* Cr3Rh(111) surface (Pm-3n), a half-occupied layer of Cr termination above Rh: r²SCAN surface energy 2.18 J/m2
* Lu2WO6(10-1) surface (P2/c), 2 O termination above W: r²SCAN surface energy 1.39 J/m2
* Sc2SbSe (Pnma), (101) surface, ending in Se over Sc: r²SCAN surface energy 0.81 J/m2
* InSeF (C2/m), (100) surface, ending in Se over F: r²SCAN+rVV10 surface energy 0.14 J/m2
* Nb5Se4(100) surface (I4/m), Se termination above Nb: r²SCAN surface energy 0.65 J/m2
* monoclinic aluminum orthoniobate(111) surface, O termination above NbO and Al: r²SCAN surface energy 0.66 J/m2
* β-TaON (P21/c), (11-1) surface, ending in O over N: r²SCAN surface energy 1.45 J/m2
* Mg8ZnGa2(001) surface (C2/m), Mg termination above Ga: r²SCAN surface energy 0.82 J/m2